At the harmonic transition-state theory on rev-vdW-DF2 level, the elementary step AlH(CH$_3$)$_2$Cl* + Ti(CH$_3$)Cl$_2$* → Al(CH$_3$)$_2$Cl* + TiH(CH$_3$)Cl$_2$* on the Al-terminated (110) surface of γ-TiAl (remark: this method missed its lab check on barriers; a bond is so stretched that an adsorbate may be little more than its pieces; the saddle is only one stage's, and another may be higher; the barrier may be far too high, as the path may not begin at the reactant's lowest pose; the path may not begin at the reactant's pose; DFT didn't follow the whole path) shows a 200 °C forward rate constant per site at unit coverages, log10(k/s⁻¹) of 8.6, a 300 °C forward rate constant per site at unit coverages, log10(k/s⁻¹) of 9.2 and a 400 °C forward rate constant per site at unit coverages, log10(k/s⁻¹) of 9.6. According to scalar-relativistic ωB97M-V, a two-atom system of uncharged Hf and Ta in free space (lowest electronic state found, relative to the separated-atom limit) (remark: not checked against measurements) has an interaction energy ΔE$_{int}$ at 0.4 Å of 9983.5 eV, an interaction energy ΔE$_{int}$ at 0.45 Å of 6949.0 eV, an interaction energy ΔE$_{int}$ at 0.5 Å of 4897.8 eV, an interaction energy ΔE$_{int}$ at 0.6 Å of 2497.4 eV, an interaction energy ΔE$_{int}$ at 0.7 Å of 1332.0 eV and an interaction energy ΔE$_{int}$ at 0.8 Å of 749.7 eV.